DFT results

At the r²SCAN level, Fe5Pt [Cmmm] shows a computed band gap of 0.00 eV. According to LDA (VWN), alpha-Ti [P6_3/mmc] (under biaxial strain of +1.2% in the (10-10) plane) has a computed band gap of 0.00 eV. When unstrained Ti (P63/mmc) is measured, the band gap is 0 eV (a metal, no gap). According to HISS, Na2MgTiTe4 [P2/m] (remark: doubtful) has a computed band gap of 0.59 eV. According to PBEsol+DMFT, MnNiIrSn [Pmmm] has a computed band gap of 0.00 eV. At the HSE06 level, Cd4Zn2Se2Te3S [P1] (-1% biaxial strain in the (100) plane) shows a computed band gap of 1.61 eV. At the HSE06 level, NbPtSi [P6_3mc] shows a computed band gap of 0.00 eV. According to HSE06, PbCd2ZnSe4 [Pm] (+2.4% biaxial (001) strain at constant perpendicular cell length) has a computed band gap of 1.11 eV. According to LDA, Sc6Ga2C [Fm-3m] has a computed band gap of 0.00 eV. According to DSH, Li2SnO3 [Cmmm] (+2.4% uniaxial strain along [100]) has a computed band gap of 5.76 eV. At the r²SCAN level, HfNiPtPd [Pmmm] (on the lattice of HfRhPtPd) shows a computed band gap of 0.00 eV. At the HSE12 level, Rb2CdF4 [I4/mmm] shows a computed band gap of 6.46 eV. At the PBEsol+D3 level, Al3As2Sb [Imm2] (under biaxial strain of +1.5% in the (010) plane) shows a computed band gap of 1.12 eV. At the vdW-DF2 level, O3-CoO2 shows a computed band gap of 0.00 eV. According to HSE06, InAl4AsSb4 [R3m] (on the lattice of GaAl4AsSb4) has a computed band gap of 1.28 eV. At the HSE06 level, Al4NSb3 [I-42m] shows a computed band gap of 0.57 eV. According to HSE06, Ba2AlTaO6 [Fm-3m] has a computed band gap of 5.23 eV. According to PBEsol, NaNbO3 [P4mm] has a computed band gap of 1.71 eV. When NaNbO3 (Pbcm) is measured, the band gap is 3.4 eV (approximate typical value). At the HSE06 level, LiSn [P2/m] shows a computed band gap of 0.00 eV. Experiment gives LiSn (P2/m) a band gap of 0 eV (metallic, no gap). According to r²SCAN, HfPtCuZn [F-43m] (same cell size and shape as TaPtCuZn) has a computed band gap of 0.00 eV. At the DD-RSH-CAM level, YAlN2 [P3m1] (under biaxial strain of -1% in the (10-10) plane) shows a computed band gap of 3.17 eV. At the HSE06 level, Rb2TlAsO4 [Imm2] shows a computed band gap of 4.91 eV. At the HSE06 level, MgCd3Te4 [I-42m] shows a computed band gap of 1.94 eV. At the HSE06 level, In3Al2As5 [R3m] (+1.5% strain applied along the [0001] axis) shows a computed band gap of 0.89 eV. According to HSE06, ScAlN2 [R3m] (at p = 8 GPa) has a computed band gap of 4.22 eV.